crystal & symmetry & method & result \\
\hline
Cd$_3$(AsO$_4$)$_2$ & P$\bar{1}$ & r2SCAN & electron density-of-states effective mass 0.30 m₀; effective density of states in the conduction band at 300 K 4.1e+18 cm^-3; splitting between the lowest and second-lowest conduction bands 3.70 eV; effective mass of a hole (m*$_h$) 3.3 m₀; m*$_{DOS}$,h 5.5 m₀; effective density of states at the valence band edge at 300 K 3.2e+20 cm^-3 \\
YPTe & Pnma & r2SCAN & electron density-of-states effective mass 0.95 m₀; effective density of states in the conduction band at 300 K 2.3e+19 cm^-3; splitting between the lowest and second-lowest conduction bands 0.00 eV; effective mass of a hole (m*$_h$) 0.76 m₀; m*$_{DOS}$,h 2.9 m₀; effective density of states at the valence band edge at 300 K 1.2e+20 cm^-3 \\
TlCu$_2$TeCl$_8$ & P$\bar{1}$ & r2SCAN+rVV10 & electron density-of-states effective mass 2.5 m₀; effective density of states in the conduction band at 300 K 9.9e+19 cm^-3; energy distance to the next-lowest conduction band with the same spin orientation 1.74 eV; opposite-spin CB edge relative to the overall CB minimum 1.79 eV; effective mass of a hole (m*$_h$) 1.5 m₀; m*$_{DOS}$,h 3.3 m₀ \\
Ca$_2$MgTeO$_6$ & C2/m & r2SCAN & electron density-of-states effective mass 0.56 m₀; effective density of states in the conduction band at 300 K 1e+19 cm^-3; splitting between the lowest and second-lowest conduction bands 2.34 eV; effective mass of a hole (m*$_h$) 2.0 m₀; m*$_{DOS}$,h 3.0 m₀; effective density of states at the valence band edge at 300 K 1.3e+20 cm^-3 \\